{"formula": "4H-silicon carbide", "sg": "P63mc, hexagonal", "case": "silicon-site zinc, polytype 4H, site Si_h, q = -1, unpaired electrons: 1, N_def = 1E20 cm^-3, carrier scattering excluded, direction-averaged", "xc": "PBEsol (partly with r2SCAN force constants) + T-matrix and Boltzmann transport", "remark": "the same calculation in r2SCAN missed its lab check on dopants that give free carriers; leaves out scattering by the defect's spin or reorientation; rough, as its electronic state depends on the k-points; sensitive to a small gap between the defect's levels", "κL (300 K, defect mass perturbation only) [W m⁻¹ K⁻¹]": 240}
{"formula": "c-silicon", "case": "substitutional gold atom complexed with a chromium interstitial defect, charge +1, spin 1, about C3v symmetry, nucleus: Cr with 9 Si at 2.49 to 2.77 Å and 1 Au at 2.59 Å, part of the defect and with the most spin", "xc": "PBEsol on HSE06 geometries", "remark": "may be spin-contaminated", "site spin magnetisation (Voronoi-cell integration) [electrons]": 2.534}
{"formula": "RuOF4 + HI → RuOF3I + HF (gas-phase protonolysis)", "xc": "transition-state theory with Eckart tunneling on CCSD(T)//ωB97X-D3(BJ)", "remark": "the same calculation in ωB97M-V missed its lab check on rates; part of the path wasn't followed, so the barrier may be higher; its basis overbinds saddles with such heavy atoms, so the barrier is probably too low", "log10 k at 100 °C (high-pressure limit, k in cm³ molecule⁻¹ s⁻¹)": -18.0, "log10 k at 200 °C (high-pressure limit, k in cm³ molecule⁻¹ s⁻¹)": -16.9, "log10 k at 300 °C (high-pressure limit, k in cm³ molecule⁻¹ s⁻¹)": -16.2, "log10 k at 400 °C (high-pressure limit, k in cm³ molecule⁻¹ s⁻¹)": -15.6}
{"formula": "zinc blende AlN with Be on 16.7% of the cation sites and Ge on 16.7% of the cation sites", "case": "stress-free, one quasi-random Al32Be8Ge8N48 cell", "xc": "HSE06 on r2SCAN+rVV10 geometries", "remark": "this method missed its lab check", "theoretical electronic band gap (counting any defect levels) [eV]": 4.08}
{"formula": "aqueous cleavage of the Si-O bond of SiF-O at a bridgehead of the cage Si(OSiH2O)3SiH (a cluster model of SiO2) by HF", "case": "microsolvated by 3 extra waters, 1 mol/L etchant, associative route", "xc": "ωB97M-V/SMD//B3LYP-D4", "remark": "this method missed its lab check", "Gibbs free energy of association of the separated reactants into the reactant complex at 25 °C [kJ/mol]": 34.1, "first transition-state free energy with respect to infinitely separated reactants (silicon–fluorine bond formation and hydrogen transfer, 25 °C) [kJ/mol]": 55.7, "free-energy difference at 25 °C (first intermediate, an adduct, minus separated reactants) [kJ/mol]": 36.3, "free energy of intermediate 2 (an adduct) with respect to the isolated reactants at 25 °C [kJ/mol]": 38.2, "Gibbs energy ΔG of the Si–O bond-breaking transition state TS3 at 25 °C referenced to infinitely separated reactants [kJ/mol]": 39.0, "Gibbs energy ΔG of the post-reactive complex relative to the reactants at infinite separation (25 °C) [kJ/mol]": 11.3}
{"formula": "reaction of NbO(OH)2-NHNbO(OH)2 (a model cluster for the oxidized niobium nitride surface) with H2O2 in water that breaks the Nb–N bond without O–O cleavage", "case": "3 additional explicit water molecules, 1 M etchant, pathway in which the metal first binds the incoming group", "xc": "PBE0-D3(BJ)/SMD//B3LYP-D4", "remark": "this method missed its lab check; the change with temperature is unreliable; the metal has fewer neighbors than in many solids, so may react far more easily than its film; the metal may hold too few waters; ωB97M-V's barriers on metals are below measured ones; forms with a further bridge, which can be much lower, were left out", "log10 of the reaction rate per bond in 1/s from the Eyring equation at 80 °C with 1 M etchant": 11.8}
{"formula": "a bilayer of MoSiGeN4 (N-Si-N-Mo-N-Ge-N from the bottom) on MoSiGeN4 (N-Ge-N-Mo-N-Si-N from the bottom) in AbBcBbA CbBaBbC stacking", "case": "sites lettered from the bottom, anions in capitals", "xc": "rev-vdW-DF2", "remark": "not checked against measurements", "VBM relative to the vacuum level above [eV]": -5.919, "E_CBM − E_vac (top side) [eV]": -4.587}
{"formula": "gas-phase formation of Ti(CH3)2F2 and Al(CH3)2F from Ti(CH3)F3 and Al(CH3)3 via ligand exchange", "xc": "r2SCAN-D4//ωB97X-D3(BJ)", "remark": "not checked against measurements", "heat of reaction ΔH at 298 K [kJ/mol]": 11.9}
{"formula": "reaction Zr(CH3)2Cp2* → Zr(CH3)2(Cp)* + (Cp)* on Si-terminated ZrSi2(021) (axes c < a < b)", "xc": "rev-vdW-DF2", "remark": "this method puts whole depositions too far uphill", "surface reaction energy ΔE, each adsorbate in its own cell [eV]": -0.30}
{"formula": "O interstitial in 2:3:1 (In:Ga:Zn) amorphous In-Ga-Zn oxide", "case": "where, in charge state 0, a peroxide bond joins an O bound to Ga (1.97 Å) and In (2.33, 2.57 Å) with an O bound to In (2.28, 2.43 Å), EF at the conduction band bottom, referenced to half the energy of O2", "xc": "HSE06", "remark": "a learned potential made the glass; not checked against measurements, and a related check on crystals missed; a single hole may be bound too weakly; one site in one model", "defect formation energy, q = -1 [eV]": 0.04}
{"formula": "monoclinic ZrO2", "sg": "P21/c", "case": "La on Zr's site next to interstitial H, charge -1, spin 1/2, about C1 symmetry, nucleus: Zr with 7 O at 2.04 to 2.26 Å, 3.34 Å from the atom with the most spin", "xc": "DD-PBE0 on HSE06 geometries", "remark": "hardly checked against measurements for such a metal; this charge is never the stable one; the orbital term is left out, and may be large; the isotropic part lacks core polarization", "b(⁹¹Zr) (axial hf coupling, A∥ = a + 2b) [MHz]": -1.70}
{"formula": "amorphous HfO2 with 6.7 F per nm²", "case": "ligand transfer F* + BBr3 → Br* + BFBr2, which hands Br to a top Hf atom (originally bonded to 5 F and 1 O), 1.19 nm² cell", "xc": "r2SCAN+rVV10", "remark": "not checked against measurements; one patch of a glass that a learned potential made; the surface is metastable, as it has a lower form", "adsorption energy E_ads prior to reaction, with negative values for exothermic adsorption [eV]": -1.32, "reaction energy ΔE = E(separated products) − E(separated reactants) [eV]": -0.44, "E(adsorbed products) − E(separated reactants) [eV]": -0.65, "product desorption energy [eV]": 0.20}
{"formula": "a 3-atom Sn cluster on bare β-Si3N4(0001)", "case": "lowest form found, unreacted with the surface", "xc": "rev-vdW-DF2", "remark": "the same calculation in r2SCAN+rVV10 missed its lab check; a cluster changed between flat and heaped in this method; the surface is metastable, as it has a lower form", "cluster binding energy per atom vs. separated adatoms on the surface (positive = bound) [eV]": 0.32, "dissociation energy for loss of one atom as an isolated adatom [eV]": 0.67}
{"formula": "CHCHCCH(O)CH2CHCC* → CHCHCCHO* + CH2CHCC* on Rh(100)", "xc": "rev-vdW-DF2", "remark": "not checked against measurements", "surface reaction energy ΔE, each adsorbate in its own cell [eV]": -0.87}
{"formula": "pristine Ir(111)", "case": "Sn atom (bonded to Ir of the surface) of intact adsorbed SnCl4, coverage = 0.98/nm2", "xc": "r2SCAN+rVV10", "remark": "partly dissociated, with a bond stretched by over 18%; at best metastable, as a reacted form is lower", "Sn–Ir bond length to the surface [angstrom]": 2.64, "Δz above the uppermost heavy atom of the adsorbate-free surface [angstrom]": 2.6}
{"formula": "near-interface Ge vacancy, HfO2/SiO2 on (001) Si0.75Ge0.25 strained to the Si lattice", "case": "1.7 Å from interface 4 on the Si0.75Ge0.25 side, lower Si0.75Ge0.25 (001) abutting SiO2, 4×Si coordination", "xc": "HSE06", "remark": "one site in one model; shallow levels aren't counted; includes a wider rearrangement of the stack; the defect moves or rebonds away from this site", "charge state with the lowest formation energy at every Fermi level in the Si0.75Ge0.25 gap [e]": 0.00}
{"formula": "amorphous In-Ga-Zn oxide (In:Ga:Zn = 1:4:1)", "case": "O atom (of a hydroxyl; neighbours Ga at 1.85 Å (which has 4 O), Ga at 1.87 Å (5 O); H at 1.062 Å; 1.06 Å from the defect) at interstitial H (charge -1; as a hydroxyl; nearest metals Ga at 2.3 Å, Ga at 2.5 Å, Ga at 2.5 Å, Ga at 2.9 Å and In at 3.3 Å)", "xc": "r²SCAN", "remark": "such values missed their lab check; a learned potential made the glass; metals trap two of the electrons, and in HSE06 such forms are almost never as stable as charge +1; includes a lasting rearrangement of the glass", "oxygen-17 quadrupolar coupling C_Q [MHz]": 5.19, "asymmetry parameter of the nuclear quadrupole interaction": 0.13}
{"formula": "ZrN(100) slab, initially bare, with H surface coverage of 4.8 atoms per square nanometre", "case": "removal of one surface atom as Zr(g), A = 0.84 nm² per surface cell", "xc": "RPBE//r2SCAN+rVV10", "remark": "not checked against measurements; a rebuilt layer, which a real surface needn't reach; an upper bound", "lowest-energy removal cost among the sites examined, any ligands taken off the surface [eV]": 8.52}
{"formula": "NiSi (nickel monosilicide)", "sg": "Pnma, orthorhombic", "case": "Ge_Si–O_Ni pair with O off-center, MnP structure, 96-atom host supercell", "xc": "PBEsol on rescaled r2SCAN geometries", "remark": "not checked against measurements; may include binding to the vacancy beside O; only an order of magnitude, with no vibrational entropy", "log10 of the equilibrium association constant K = [XY]/([X][Y]) in dilute solution at 100 °C (pair and free-solute concentrations per host atom)": 4.0, "log10 of the equilibrium association constant K = [XY]/([X][Y]) in dilute solution at 400 °C (pair and free-solute concentrations per host atom)": 2.5}
{"formula": "gas-phase ligand transfer Hf(N(CH3)2)4 + Si2H6 -> HfH(N(CH3)2)3 + CH3N(CH3)SiH2SiH3", "xc": "transition-state theory with Eckart tunneling on PW6B95-D3(BJ)//ωB97X-D3(BJ)", "remark": "not checked against measurements", "log10 k at 100 °C (high-pressure limit, k in cm³ molecule⁻¹ s⁻¹)": -17.8, "log10 k at 200 °C (high-pressure limit, k in cm³ molecule⁻¹ s⁻¹)": -17.4, "log10 k at 300 °C (high-pressure limit, k in cm³ molecule⁻¹ s⁻¹)": -17.1, "log10 k at 400 °C (high-pressure limit, k in cm³ molecule⁻¹ s⁻¹)": -16.8}
{"formula": "Pca2_1 Hf0.5Zr0.5O2 (001) slab in vacuum (6 cation layers)", "case": "P along c, Hf/Zr alternating planes, 1×2, +P face capped with 2 OH⁻ and −P face with 2 H⁺, 1×Ca_Hf and 1×V_O per 53 Å² cell, dopants in the centre layers", "xc": "LDA on r2SCAN+rVV10 geometries", "remark": "not checked against measurements; includes a rearrangement of a face", "dopant solution energy per Ca atom, rock-salt CaO consumed and monoclinic HfO2 released [eV per Ca]": 0.106}
{"formula": "an N vacancy near the interface of Si3N4 on the polar faces of GaN", "case": "1.8 Å into the amorphous Si3N4 from interface 2, the N face, (000-1), of GaN against Si3N4, at a site bonded to 3 Si", "xc": "HSE06", "remark": "one site in one model; a metastable level; this method missed its lab check", "ε(0/-1) − E_VBM, a-Si3N4 [eV]": 1.38, "trap depth below the conduction band of amorphous Si3N4, 0/-1 transition [eV]": 3.06}
{"formula": "surface reaction SiH3Cl_ad → SiH2Cl_ad + H_ad on Si-terminated Mo3Si(110) in the presence of 8.9 coadsorbed Cl per nm²", "case": "lateral cell area: 1.35 nm²", "xc": "r2SCAN+rVV10//rev-vdW-DF2", "remark": "not checked against measurements", "surface reaction energy ΔE, each adsorbate in its own cell [eV]": 0.66}
{"formula": "Ge", "sg": "Fd-3m", "case": "Mn on Ge's site at the 30° Shockley partial, Burgers vector 1/6⟨112⟩, line along ⟨110⟩, glide plane (111), core structure: glide set, with its core atoms paired along the line, one defect per 16.1 Å of line", "xc": "HSE06 on r2SCAN geometries", "remark": "the same calculation in r2SCAN missed its lab check in Si; an electronic state is unsure", "dislocation binding energy with the Fermi level at the middle of the band gap, positive if attractive, defect charge -2 in the bulk and -1 at the dislocation core [eV]": 0.96, "binding energy to the dislocation in charge state -1 (positive = attractive) [eV]": 1.02}
{"formula": "single Au adatom on 1.5% biaxially tensile-strained Co(0001)", "xc": "RPBE", "nearest-neighbour distance to Co at the preferred adsorption site [angstrom]": 2.60, "perpendicular height over the clean surface's highest atom, in the most favorable site [angstrom]": 2.14, "q_Bader at the most stable adsorption site [e]": -0.35, "adatom local spin magnetic moment, magnitude, by Hirshfeld analysis at the energetically most favorable site [μ_B]": 0.11, "relative energy of the hcp site with respect to the fcc site [eV]": -0.033}
{"formula": "second transition state in the aqueous cleavage of the Sn-O bond of Sn(OH)3-OZn(OH)(H2O)2 (a cluster model of an oxide of In, Ga, Zn or Sn, such as IGZO or ITO) by oxalic acid", "case": "3 further explicit waters, etchant at 1 mol/L, a path on which the metal first binds the new group; at this point: Sn-O forms", "xc": "ωB97M-V/SMD//B3LYP-D4", "WBI of the Sn–O bond to the leaving group": 0.55, "partial charge on the central Sn from IAO population analysis [e]": 1.96, "leaving O atom charge (IAO) [e]": -0.94, "Sn-O Wiberg bond order (forming bond)": 0.07}
{"formula": "exit-channel complex of the gas-phase RuOF4 + Al(C2H5)3 → RuO(C2H5)F3 + Al(C2H5)2F ligand exchange", "case": "singlet state", "xc": "PBE0-D3(BJ)//ωB97X-D3(BJ)", "remark": "not checked against measurements", "H(298 K) − ΣH(free reactants, 298 K) [kJ/mol]": -342.7}
{"formula": "ordered Ga0.5Al0.5Sb", "sg": "P-4m2, tetragonal", "case": "gallium-site germanium, ordered alloy, chemical potentials referenced to the elemental phases", "xc": "HSE06", "remark": "not converged with the cell's size; not checked against measurements", "E_form at the VBM (q = 0) [eV]": 1.52}
{"formula": "regular Ge-Ge bond with added H and F near the interface of GeO2 on Ge(001)", "case": "d_int = 1.1 Å (in Ge, from interface #1)", "xc": "HSE06", "remark": "one site in one model; shallow levels aren't counted", "charge state stable for all Fermi levels in the Ge band gap [e]": 0.00}
{"formula": "gas-phase abstraction Co(Me-amd)2 + H → Co(CH3NC(CH3)NCH2)(Me-amd) + H2", "case": "Me-amd: N,N'-dimethylacetamidinate", "xc": "transition-state theory with Eckart tunneling on ωB97M-V//ωB97X-D3(BJ)", "remark": "not checked against measurements; spin-contaminated; part of the path wasn't followed, so the barrier may be higher; overstated, as the saddle lies below the reactants", "log10 per-collision reaction probability (HPL, 100 °C)": -2.5, "log10 per-collision reaction probability (HPL, 200 °C)": -2.6, "log10 per-collision reaction probability (HPL, 300 °C)": -2.7, "log10 per-collision reaction probability (HPL, 400 °C)": -2.8}
{"formula": "PtAl2 (platinum dialuminide)", "sg": "Fm-3m, cubic", "case": "platinum-site bismuth", "xc": "PBEsol on r2SCAN geometries", "remark": "not checked against measurements", "heat of solution of bismuth (references: bulk Bi and bulk Pt) [eV]": 3.10}
{"formula": "TiAl (titanium aluminide)", "sg": "P4/mmm, tetragonal", "case": "freestanding 2.95-nm-thick (110)-oriented thin film, four-atom-cell indexing, 21 atomic layers, symmetric Al termination, T = 300 K, current direction [1-10]", "xc": "r²SCAN", "remark": "not checked against measurements; magnetic here, unlike the bulk, perhaps spuriously; functionals differ widely on its moments", "ballistic electrical conductance per unit width with a rigid -0.2 eV shift of the Fermi level [G₀/nm]": 23.9, "ballistic electrical conductance per unit width with a rigid -0.1 eV shift of the Fermi level [G₀/nm]": 23.8, "ballistic electrical conductance per unit width with a rigid +0.1 eV shift of the Fermi level [G₀/nm]": 23.9, "ballistic electrical conductance per unit width with a rigid +0.2 eV shift of the Fermi level [G₀/nm]": 24.1}